At the r²SCAN, with independent particles level, CLa₂ (R3̄m, no. 166) shows a film extinction coefficient at 193 nm of 1.72, a n (film, λ = 193 nm) of 1.32 and an absorber thickness for OD = 3 at λ = 193 nm of 64 nm.
At the r²SCAN, with independent particles level, InNY₃ (Pm3̄m, no. 221) shows a film extinction coefficient at 193 nm of 1.78, a n (film, λ = 193 nm) of 1.12 and an absorber thickness for OD = 3 at λ = 193 nm of 63 nm.
According to r²SCAN, with independent particles, Ba2Cu3Ge5 (Ibam) has a film extinction coefficient at 193 nm of 2.10, a n (film, λ = 193 nm) of 1.23 and an absorber thickness for OD = 3 at λ = 193 nm of 53 nm.
At the r²SCAN+rVV10, with independent particles level, BiIn₂Te (R3̄m, no. 166) shows a film extinction coefficient at 193 nm of 1.81, a n (film, λ = 193 nm) of 1.13 and an absorber thickness for OD = 3 at λ = 193 nm of 62 nm.
According to r²SCAN with the gap of HSE06, with independent particles, strontium acetylide-I has a film extinction coefficient at 193 nm of 0.61 and a n (film, λ = 193 nm) of 2.16.
At the r²SCAN, with independent particles level, Ba₃IrN₃ (P6₃/m, no. 176) shows a film extinction coefficient at 193 nm of 1.15 and a n (film, λ = 193 nm) of 1.93.
According to r²SCAN with the gap of HSE06, with independent particles, rhombohedral barium metatitanate has a film extinction coefficient at 193 nm of 1.39 and a n (film, λ = 193 nm) of 1.72.
At the r²SCAN, with independent particles level, Bi₂Pt₃Se₂ (I2₁3, no. 199) shows a film extinction coefficient at 193 nm of 1.89, a n (film, λ = 193 nm) of 1.51 and an absorber thickness for OD = 3 at λ = 193 nm of 58 nm.
At the r²SCAN+rVV10, with independent particles level, Bi₄InSe₇ (P3̄m1, no. 164) shows a film extinction coefficient at 193 nm of 1.45 and a n (film, λ = 193 nm) of 0.90.
At the r²SCAN, with independent particles level, D019 Fe₃Sn (P6₃/mmc, no. 194) shows a film extinction coefficient at 193 nm of 2.12, a n (film, λ = 193 nm) of 2.08 and an absorber thickness for OD = 3 at λ = 193 nm of 50 nm.
At the r²SCAN, with independent particles level, AgGaMg (Immm, no. 71) shows a film extinction coefficient at 193 nm of 1.54 and a n (film, λ = 193 nm) of 0.64.
At the r²SCAN, with independent particles level, Ni₈U (I4/mmm, no. 139) shows a film extinction coefficient at 193 nm of 2.30, a n (film, λ = 193 nm) of 1.34 and an absorber thickness for OD = 3 at λ = 193 nm of 48 nm.